{"compound": "amorphous InGaZnO4", "system": "Ga atom (bonded to 5 O; to 4 O without the defect; 3.14 Å from the defect) at an O vacancy (charge +2; the missing O was bonded to 2 In and 2 Zn; nearest metals Zn at 2.0 Å, In at 2.2 Å, In at 2.5 Å, Zn at 2.6 Å and Ga at 3.1 Å)", "method": "HSE06 on r2SCAN geometries", "remark": "such values missed their lab check; a learned potential made the glass; includes a lasting rearrangement of the glass", "⁷¹Ga quadrupolar coupling constant C_Q [MHz]": 14.1}
{"compound": "reaction Ru(tmm)(CO)3* → Ru(tmm)(CO)2* + CO* on Ru(0001) precovered with 10.1 O per nm²", "system": "1.59 nm² cell, tmm: trimethylenemethane", "method": "r2SCAN+rVV10//rev-vdW-DF2", "remark": "the same calculation in rev-vdW-DF2 missed its lab check on clean surfaces' barriers; the clean surface's value is doubtful", "ΔΔE_TS (covered − clean, each vs. gas phase) [eV]": 1.88}
{"compound": "reaction HI* + F* → HF* + I* on Rh(111)", "method": "rev-vdW-DF2", "remark": "this method missed its lab check; no saddle, as the path falls straight to the products; the top lies below the separated reactants or products", "maximum energy along the proposed reaction path, relative to the separately adsorbed reactants [eV]": -0.09}
{"compound": "rhombohedral Sb2Te3", "space_group": "R-3m", "system": "interstitial Mg", "method": "r2SCAN+rVV10 with HSE06 band edges", "remark": "a further charge may be stable; a lower state may be missing; this method missed its lab check", "q_max (stable charge states) [e]": 2, "lowest stable charge state [e]": 0.00}
{"compound": "AlN", "space_group": "P6_3mc", "system": "substitutional Mn solute on the Al site at the (0001) deformation fault (I2), in the q = -1 charge state", "method": "DFT-r2SCAN", "Bader charge on Mn at the site closest to the fault plane [e]": 1.27, "distance between manganese and its closest atom, for Mn on the site nearest the fault plane [Å]": 2.046, "manganese Bader net charge away from the fault (bulk-like site) [e]": 1.29, "shortest interatomic distance to Mn at a site far from the fault [Å]": 2.054}
{"compound": "hydroxylated α-Al2O3(0001) (15.3 bridging OH/nm²)", "system": "surface O atom (bonded to H and 2 Al, and to Ti of the adsorbate; donating 2 H bonds to O; level with the adsorbate-free surface's top heavy atom; one of 3 alike) beside intact adsorbed TiI4, areal coverage of 0.73 per square nanometer", "method": "r2SCAN ΔSCF on r2SCAN+rVV10 geometries", "remark": "its lab check passed, but had no case like this", "O 1s core-level binding energy (CLBE, from the surface's pre-adsorption vacuum level, aligned to one measured peak) [eV]": 535.96, "EB(O 1s) − EB(substrate O 1s) [eV]": 1.72, "initial-state component of the O 1s binding energy shift with respect to the substrate line [eV]": 1.67, "O 1s core-level shift from the substrate line (final-state part only) [eV]": 0.05}
{"compound": "HF-induced splitting of In(OH)2(H2O)-NHIn(OH)2(H2O) (InN model cluster) at its In–N bond under aqueous conditions", "system": "explicit solvation by 3 further H2O, 1 mol dm⁻³ etchant, mechanism in which the metal first coordinates the new ligand", "method": "r2SCAN-D4/SMD//B3LYP-D4", "remark": "this method missed its lab check; includes the metal's uptake of water; the metal may hold too few waters; forms with a further bridge, which can be much lower, were left out", "relative Gibbs energy of the pre-reactive complex (25 °C, separated reactants as zero) [kJ/mol]": -62.4, "relative Gibbs energy of TS1 (In-F formation, 25 °C, separated reactants taken as zero) [kJ/mol]": -43.0, "ΔG(INT) relative to isolated reactants (bond unbroken, new metal-bound group other than H₂O, T = 25 °C) [kJ/mol]": -71.5, "ΔG‡ of the second TS (In–N scission with H transfer, 25 °C) measured from the separated reactants [kJ/mol]": 1.6, "G(product complex) − G(separated reactants) at 25 °C [kJ/mol]": -66.9}
{"compound": "diamond cubic Si", "system": "substitutional Pt (Pt_Si), charge -1, spin 1/2, about C1 symmetry, nucleus: Si with 4 Si at 2.35 to 2.36 Å, 3.73 Å from the atom with the most spin", "method": "DFT-HSE06", "remark": "not the lowest state that a search found; the ground state is unsure", "net spin within the atom's Voronoi cell [electrons]": 0.034, "spin-up minus spin-down s occupation in the atom's PAW sphere [electrons]": 0.004, "l = 1 component of the spin population in the atom's PAW sphere [electrons]": 0.010, "atomic d spin population ρd (PAW sphere) [electrons]": 0.002}
{"compound": "clean (110) surface of tungsten", "system": "reaction Ru(EtCp)2 → C14H17Ru* + H* (by C-H scission; Ru(EtCp)2 = bis(ethylcyclopentadienyl)ruthenium) at a full inhibitor layer of acetic acid (bound by AcOH → C2H3O2* + ½ H2; 7.4 per nm²), cell footprint 1.48 nm², gas pressure set to 10 Pa", "method": "transition-state theory on rev-vdW-DF2//r2SCAN+rVV10", "remark": "not checked against measurements; from a constrained structure, not a true saddle; the inhibitors move aside, over an unknown barrier; with estimated vibrations", "Arrhenius activation energy referenced to the adsorbed state at 250 °C [eV]": 3.51, "log10 of the first-order rate constant for reaction of the adsorbed species, in s⁻¹, at 250 °C": -21.2, "base-10 logarithm of the reactive sticking coefficient, 250 °C": -35.7}
{"compound": "BN adsorbed on Al-terminated Al3Ti(110)", "method": "RPBE//rev-vdW-DF2", "remark": "the same calculation in rev-vdW-DF2 missed its lab check", "formation energy referenced to gas-phase BH3, NH3 and H2 [eV]": -0.41}
{"compound": "otherwise adsorbate-free Si(001)-(2×1)", "system": "reaction SiH2Cl* → SiHCl* + H* (decomposition of an adsorbed fragment; the group's H moves to a surface Si atom that is three or more bonds from its site, and its Si atom bonds to a surface Si atom that is two bonds from its site) at the two atoms of one dimer (Si-SiH2Cl and Ge-Cl), 2.36 nm² simulation cell", "method": "r2SCAN+rVV10", "remark": "this method missed its lab check on barriers; a bare dimer is flat rather than buckled in some state; a spin crossing wasn't calculated; its electronic state is in doubt", "activation energy Ea [eV]": 0.88, "reverse barrier [eV]": 1.54}
{"compound": "Ge", "space_group": "Fd-3m", "system": "Cl on an interstitial site at the Shockley partial with a 90° angle between Burgers vector and dislocation line, Burgers vector 1/6⟨112⟩, line along ⟨110⟩, glide plane (111), core structure: glide set, with the double-period reconstruction, one defect per 16.1 Å of line", "method": "DFT-r2SCAN", "nearest-neighbour distance of Cl in the bulk, charge state +1 [Å]": 2.27, "Löwdin partial charge of Cl in the bulk for the +1 charge state [e]": -0.06}